First-principles data

According to r2SCAN+rVV10, La5CuBi3 (#193) has a volume of 31.1 Å3/atom.

At the optB86b-vdW level, MgAl2Sb2Se4 (#164) shows a volume of 26.9 Å3/atom.

At the PBEsol level, ReZn (#187) shows a volume of 14.3 Å3/atom.

At the r2SCAN level, Y2ScMg2Ga (#123) shows a ρ of 3.86 g cm⁻³, an energy relative to competing phases of 59 meV/atom, a cohesive energy (E_coh) of 3.37 eV per atom and an electronic density of states at the Fermi level N(E_F) of 0.69 per eV per atom.